Calculated properties

When an In atom (bonded to 5 O; 3.89 Å from the defect) at an O vacancy holding two H (charge 0; as two H on metals; the missing O was bonded to 1 In, 2 Ga and 1 Zn; nearest metals Ga at 1.7 Å, Zn at 1.8 Å, In at 2.2 Å, Ga at 3.1 Å and In at 3.7 Å) in amorphous In-Ga-Zn oxide (In:Ga:Zn = 2:1:1) is calculated with HSE06 on r²SCAN geometries (remark: such values missed their lab check, which had only other elements; a learned potential made the glass), the quadrupole coupling C_Q of ¹¹⁵In is -203 MHz.
We ran r²SCAN on an In atom (with a share of the trapped electrons; neighbours O at 2.12, 2.22, 2.29 and 2.38 Å; nearest metal Zn at 2.84 Å; 1.95 Å from the defect) at an O vacancy with one H 3.6 Å away (charge -1; as H on metal; the missing O was bonded to 1 In and 3 Zn; the metals nearest to the vacant site are In at 2.0 Å, Zn at 2.1 Å, In at 2.4 Å, In at 2.6 Å and Zn at 3.1 Å) in amorphous In-Zn oxide (In:Zn = 1:1) (remark: such values missed their lab check, which had only other elements; a learned potential made the glass; it may ionize in a larger cell; metals trap two of the electrons, and in HSE06 such forms are almost never as stable as charge +1) and found that its quadrupole coupling C_Q of ¹¹⁵In is -228 MHz and its field-gradient asymmetry η is 0.47.
When an In atom (bonded to 5 O; to 6 O without the defect; 2.10 Å from the defect) at an O vacancy with one H 3.1 Å away (charge -1; as H on metal; the missing O was bonded to 3 In; the metals nearest to the vacant site are In at 1.5 Å, In at 2.1 Å, In at 2.4 Å, Zn at 2.4 Å and In at 3.6 Å) in non-crystalline In-Zn oxide of metal composition In:Zn = 2:1 is calculated with LAK on r²SCAN geometries (remark: such values missed their lab check, which had only other elements; a learned potential made the glass; it may ionize in a larger cell; metals trap two of the electrons, and in HSE06 such forms are almost never as stable as charge +1; includes a lasting rearrangement of the glass), the quadrupole coupling C_Q of ¹¹⁵In is -270 MHz.
When an In atom (bonded to 4 O and 1 H; to 5 O without the defect; 2.02 Å from the defect) at an O vacancy holding one H (charge +1; as H on metal; the missing O was bonded to 1 In and 3 Zn; nearest metals Zn at 1.8 Å, In at 2.1 Å, Zn at 2.5 Å, Zn at 2.6 Å and Zn at 2.9 Å) in non-crystalline In-Zn oxide of metal composition In:Zn = 1:3 is calculated with r²SCAN (remark: such values missed their lab check, which had only other elements; a learned potential made the glass; the sign means little, as η is near 1), the quadrupole coupling C_Q of ¹¹⁵In is -178 MHz and the field-gradient asymmetry η is 1.
We ran HSE06 on r²SCAN geometries on an In atom (bonded to 6 O; 3.59 Å from the defect) at an O vacancy with one H 3.2 Å away (charge -1; as H on metal; the missing O was bonded to 3 In and 1 Ga; the metals nearest to the vacant site are Zn at 1.4 Å, In at 1.8 Å, In at 2.3 Å, Ga at 3.0 Å and Ga at 3.5 Å) in amorphous InGaZnO4 of low density (5.53 g/cm³) (remark: such values missed their lab check, which had only other elements; a learned potential made the glass; metals trap two of the electrons, and in HSE06 such forms are almost never as stable as charge +1; includes a lasting rearrangement of the glass) and found that its quadrupole coupling C_Q of ¹¹⁵In is -131 MHz.
When an In atom (bonded to 5 O; 3.50 Å from the defect) at an O vacancy (charge 0; the missing O was bonded to 2 In and 1 Zn; nearest metals In at 1.2 Å, In at 2.1 Å, Zn at 2.2 Å, Zn at 3.1 Å and In at 3.4 Å) in non-crystalline In-Zn oxide of metal composition In:Zn = 5:1 is calculated with HSE06 on r²SCAN geometries (remark: such values missed their lab check, which had only other elements; a learned potential made the glass), the quadrupole coupling C_Q of ¹¹⁵In is -241 MHz.
We ran HSE06 on r²SCAN geometries on an In atom (bonded to 5 O at 2.09 to 2.27 Å) in non-crystalline In-Zn oxide of metal composition In:Zn = 1:5 (quenched structure 3, no defects) (remark: such values missed their lab check, which had only other elements; a learned potential made the glass) and found that its quadrupole coupling C_Q of ¹¹⁵In is -177 MHz.
When an In atom (neighbours O at 2.09, 2.14, 2.17, 2.20 and 2.36 Å; H at 1.95 Å; nearest metal Ga at 3.06 Å; 1.95 Å from the defect) at an O vacancy holding one H (charge +1; as H on metal; the missing O was bonded to 4 In; nearest metals In at 2.2 Å, In at 2.2 Å, In at 2.5 Å, In at 2.6 Å and Ga at 3.6 Å) in non-crystalline In-Ga oxide of metal composition In:Ga = 2:1 is calculated with LAK on r²SCAN geometries (remark: such values missed their lab check, which had only other elements; a learned potential made the glass), the quadrupole coupling C_Q of ¹¹⁵In is 88 MHz and the field-gradient asymmetry η is 0.50.
When an In atom (bonded to 5 O; to 6 O without the defect; 2.27 Å from the defect) at an O vacancy (charge 0; the missing O was bonded to 4 In; nearest metals In at 1.9 Å, In at 2.2 Å, In at 2.3 Å, In at 2.7 Å and In at 3.9 Å) in a-In–Ga–Zn–O with cation ratio In:Ga:Zn = 4:1:1 is calculated with r²SCAN (remark: such values missed their lab check, which had only other elements; a learned potential made the glass), the quadrupole coupling C_Q of ¹¹⁵In is 338 MHz and the field-gradient asymmetry η is 0.28.
When an In atom (bonded to 5 O; 3.16 Å from the defect) at interstitial H (charge +1; as a hydroxyl; nearest metals In at 2.6 Å, In at 2.7 Å, In at 2.7 Å, In at 2.9 Å and In at 2.9 Å) in non-crystalline In2O3 is calculated with r²SCAN (remark: such values missed their lab check, which had only other elements; a learned potential made the glass), the quadrupole coupling C_Q of ¹¹⁵In is 273 MHz and the field-gradient asymmetry η is 0.60.
When an In atom (bonded to 5 O and 1 H; to 5 O without the defect; 1.96 Å from the defect) at interstitial H (charge -1; as H on metal; nearest metals Ga at 1.8 Å, In at 2.0 Å, In at 2.1 Å, Ga at 3.0 Å and Ga at 3.6 Å) in non-crystalline In-Ga oxide of metal composition In:Ga = 1:2 is calculated with HSE06 on r²SCAN geometries (remark: such values missed their lab check, which had only other elements; a learned potential made the glass; usually not the lowest form at this charge; the sign means little, as η is near 1), the quadrupole coupling C_Q of ¹¹⁵In is 227 MHz.
When an In atom (bonded to 5 O; 3.60 Å from the defect) at an O vacancy (charge +2; the missing O was bonded to 3 In and 1 Ga; nearest metals In at 2.1 Å, In at 2.2 Å, In at 2.6 Å, Ga at 2.6 Å and In at 3.6 Å) in non-crystalline In-Ga oxide of metal composition In:Ga = 3:1 is calculated with r²SCAN (remark: such values missed their lab check, which had only other elements; a learned potential made the glass), the quadrupole coupling C_Q of ¹¹⁵In is 232 MHz and the field-gradient asymmetry η is 0.29.